Simulation summary

r2SCAN predicts that Rb4IO6 [#167] has an average QTAIM atomic volume of Rb of 26.8 Å3, an average QTAIM atomic volume of I of 8.4 Å3 and an average QTAIM atomic volume of O of 17.0 Å3.

r2SCAN predicts that Ag (elemental silver) [#225] has an average Bader charge of Ag of 0.00 e.

r²SCAN+rVV10 gives NaSn(C2O4)F·H2O [#2] a CBM effective mass of 5.40 mₑ.

r2SCAN gives AgY2Ge [#38] a stiffness coefficient c11 of 130 GPa, a stiffness coefficient c12 of 59.5 GPa, a stiffness coefficient c13 of 51.6 GPa, a stiffness coefficient c22 of 116 GPa, a stiffness coefficient c23 of 39.9 GPa and a stiffness coefficient c33 of 141 GPa.